Computed values

We ran ωB97X-D3(BJ) on gaseous WF5(OEt) (name: ethoxopentafluorotungsten) and found that its min. W-F distance (centre to ligand) is 1.847 angstrom, its longest centre–ligand distance r_max(W–F) is 1.862 angstrom, its W–O interatomic distance is 1.807 angstrom, its smallest F–W–F valence angle is 86 °, its largest F–W–F bond angle is 178 ° and its smallest F–W–O valence angle is 87 °.

We ran HSE06 ΔSCF on r2SCAN+rVV10 geometries on a C atom (in C9H24HfN3O3; bonded to H, N, C and O) of the adsorbed product of the step O-Hf(NEtMe)3* + O3 → O-Hf(NEtMe)2(NMeCHMe-OOOH)* (earlier: Hf(NEtMe)4 binds at O-H and loses NEtMe as HNEtMe) on (101) surface of α-cristobalite SiO₂ with a single-silanol density of 4.9 nm⁻² (at a coverage of 0.61/nm²) (remark: not checked against measurements; the product may have lower forms) and found that its C 1s BE shift from C with 2 H, N and C as bonded neighbors in TEMAH vapor is 1.69 eV.

When gaseous Si(CF3)F2 (name: difluoro(trifluoromethyl)silicon) is calculated with CCSD(T)//ωB97X-D3(BJ), the AEA is 2.74 eV.

We ran one-shot HSE06 on r2SCAN+rVV10 orbitals and geometries on a Pca2_1 ZrO₂ (010) slab in vacuum (6 cation layers) (polar axis [001], NH₃-covered surfaces (2 NH₃/27 Å² each)) (remark: not checked against measurements; sensitive to the arrangement of H) and found that its ΔIP vs. bare film (bulk VBM reference, mean of both surfaces) is -2.32 eV.

We ran DD-PBE0 on F on O's site in amorphous Ga2O3 (at an O site originally bonded to Ga at 1.83 Å, Ga at 1.93 Å, Ga at 1.95 Å) (remark: a learned potential made the glass; not checked against measurements; one site in one model) and found that its (1-/1+) thermodynamic transition level below the conduction band edge is 0.18 eV.

When electron-impact cracking of RhF₂ gas to RhF⁺ + F + 2e⁻ is calculated with CCSD(T)//ωB97X-D3(BJ) (remark: not checked against measurements), the thermochemical reaction threshold ΔE(0 K) is 13.59 eV.

We ran r2SCAN molecular dynamics on one impact of a neutral 15 eV He atom on bare W(100) (incident along the normal, on a line that passes 1.19 Å from W at the top and 1.11 Å from W 1.5 Å below the top, slab at 0 K, depths below the host's highest atom, negative above it) (remark: one trajectory, not a mean) and found that its kinetic energy carried by the projectile 16.6 fs into the trajectory is 6.41 eV, its kinetic energy carried by the projectile 20.6 fs into the trajectory is 8.78 eV, its kinetic energy carried by the projectile 23.9 fs into the trajectory is 4.17 eV, its kinetic energy carried by the projectile 24.5 fs into the trajectory is 5.13 eV, its kinetic energy carried by the projectile 33 fs into the trajectory is 12.71 eV and its kinetic energy carried by the projectile 40.7 fs into the trajectory is 13.46 eV.

When polar orthorhombic HfO₂ (space group Pca2_1) with 6.25% of the cations replaced by In and 6.25% by Nb (zero stress, single Hf₂₈In₂Nb₂O₆₄ SQS cell, homogeneous polarization switching with polar and spacer layers interchanged) is calculated with r2SCAN+rVV10 (remark: not checked against measurements), the activation barrier for ferroelectric switching is 77.6 meV per formula unit, the total energy change on polarization reversal with the dopant configuration frozen is 1.1 meV per formula unit and the c-axis spontaneous polarization, half the polarization change on switching is 54.3 μC cm⁻².